Computed values

Q: What does HSE06 give for AlTlPo2 [I4/mcm, No. 140] (+4.5% biaxial strain in the (001) plane, other dimensions held)?
A: The onset of strong absorption (10 per μm) is 1.942 eV, the reflectance at 589 nm is 35.09 %, the refractive index at 589 nm is 3.783, the extinction coefficient at 589 nm is 0.661, the refractive index at 193 nm is 1.492 and the extinction coefficient at 193 nm is 2.165.

Q: What does HSE03 give for Ge2H6O2Se [Cmcm] (on the lattice of Ge2H6O2S)?
A: The theoretical smallest direct gap is 3.636 eV and the hole mass (harmonic mean over directions) is 1.333 m_e.

Q: What does HSEsol+SOC give for Sn4Au2La3 [C2/m, No. 12]?
A: The volume is 27.0 Å³/atom.

Q: What does B3LYP give for AuYOS [Cmme, No. 67] (-1% biaxial strain in the (001) plane)?
A: The theoretical band gap is 1.63 eV.

Task: estimate the LDA result for C16H4Br4N4 [P-1, No. 2] (remark: doubtful: it includes the strain energy of another functional's geometry).
Answer: formation energy 0.12 eV/atom

Task: estimate the PBEsol result for LuLiNaSbS4 [P2/m, No. 10].
Answer: formation energy -1.28 eV/atom

Q: What does PBEsol+SOC give for NiCo3Ta2Si4 [P-4m2, No. 115]?
A: The largest spin moment on one atom is 0.375 μB and the largest orbital moment on one atom, in size is 0.031 μB.

Q: What does r²SCAN give for Ag3In2Sn3 [R-3m]?
A: The density of states within about 0.2 eV of the Fermi level is 0.323 states/eV per atom.

Task: estimate the AM05 result for Pt2Ge3 [P63/mmc, No. 194].
Answer: theoretical band gap 0.00 eV

Task: estimate the MACE-MPA-0 (machine-learned potential) result for K2AgAuS2 [P-6m2] (remark: doubtful: the cell is unstable against strain in DFT).
Answer: elastic constant C44 14.45 GPa, Poisson's ratio (Hill average) 0.285, longitudinal speed of sound in a polycrystal 3.459 km/s, transverse speed of sound in a polycrystal 1.896 km/s and elastic Debye temperature 211.8 K

Task: estimate the PBEsol result for Ba2BiTaO6 [R-3].
Answer: mean electron effective mass 0.48 m_e

Task: estimate the HSE06 result for NbCsI5Cl [P1, No. 1].
Answer: theoretical band gap 1.25 eV